Computed values

NaDyCu2F8 [I422, No. 97] by r²SCAN → VB1–VB2 splitting in the spin channel of the VBM 0.00 eV